First-principles data

[r²SCAN+rVV10] Fm-3m Al(100) on P-3m1 La2O2Se(01-11) (remark: this method failed a lab check: work of separation): work of separation W_sep = 0.834 J/m^2